Ti_Zn-doped Zn2SnO4 (P4122) at 3.12% Zn-site occupancy, 7.7×10²⁰ cm⁻³, neutral dopants periodically arranged on sites with 6-fold oxygen coordination, undoped lattice constants from r2SCAN, SOC omitted
functional: r2SCAN
remark: not checked against measurements
mean energy of the lowest minority-spin Ti d level in the conduction band (above the valence band edge): 4.36 eV
bottom of the lowest minority-spin Ti d level in the conduction band (above the valence band edge): 4.16 eV
top of the lowest minority-spin Ti d level in the conduction band (above the valence band edge): 4.70 eV
filling of the lowest minority-spin Ti d level in the conduction band: 0.0 %
share on Ti of the lowest minority-spin Ti d level in the conduction band: 64 %